crystal  symmetry  functional  result
hexagonal ZrOsGe  P-62m, hexagonal  DFT-r2SCAN  R at λ = 450 nm 53 %; R at λ = 550 nm 50 %; R at λ = 633 nm 47 %; R at λ = 650 nm 45 %
LaY2Ni4Al2  C2/m  DFT-r2SCAN  La 5d PDOS per atom integrated over occupied states 2.3; La 5d-band center vs. E_F (occupied states) -2.45 eV; La 4f PDOS per atom integrated over occupied states 0.2; La 4f-band center vs. E_F (occupied states) -1.78 eV; Y 4d PDOS per atom integrated over occupied states 2.1; Y 4d-band center vs. E_F (occupied states) -2.13 eV
tetragonal Ca2Ir3GaGe4  P-4m2, tetragonal  DFT-r2SCAN  density of states at the Fermi level 0.52 per eV per atom
tetragonal Y2MgHf  P4/mmm, tetragonal  DFT-r2SCAN  d ln M/d ln V 8.71; bulk modulus 49.5 GPa